Task: estimate the r2SCAN meta-GGA result for monoclinic KLi₂LuSb₂ [C2/m].
Answer: direction-averaged hole mass mh (harmonic mean) 0.415 m_0

Task: estimate the BEEF-vdW result for the rhombohedral AsCaLaSe (112̄0) surface [R3m] (8.6 Å thick film).
Answer: E_vac − E_VBM 4.16 eV

Task: estimate the r2SCAN meta-GGA result for cubic iridium oxide [Pa3̄] (remark: doubtful: the average over energy may be far from the value at the Fermi level itself, and can even change the other way).
Answer: density of states within about 0.4 eV of the Fermi energy 0.624 states/eV per atom

Q: What does DFT (PBEsol) give for eta-Ni₂OTi₄?
A: The density of states within about 0.4 eV of the Fermi energy is 1.094 states/eV per atom.